Computed values

compound, symmetry, system, method, result
ordered In0.5Al0.5P, "P-4m2, #115", Pd_In center, HSE06, "distance from the Pd atom to its nearest neighbour, P (charge -2) 2.36 Å; displacement of the Pd atom from the lattice site (charge -2) 0.04 Å"
zinc blende AlP, "F-43m, #216", Pd_Al center, HSE06, "distance from the Pd atom to its nearest neighbour, P (charge +1) 2.32 Å; displacement of the Pd atom from the lattice site (charge +1) 0.24 Å; distance from the Pd atom to its nearest neighbour, P (charge 0) 2.35 Å; displacement of the Pd atom from the lattice site (charge 0) 0.13 Å; distance from the Pd atom to its nearest neighbour, P (charge -1) 2.36 Å; displacement of the Pd atom from the lattice site (charge -1) 0.16 Å"